DFT results

[BEEF-vdW] ScNiSi3 (scandium nickel silicide) (Cmmm), (100) facet, 7.6 Å thick film: work function Φ = 4.8 eV
[DFT-HSE06] intermetallic La3Pt2NiSn3, (10-10)-cut slab, around 13 Å in thickness, indices relative to the ordered structure's axes: work function Φ = 2.8 eV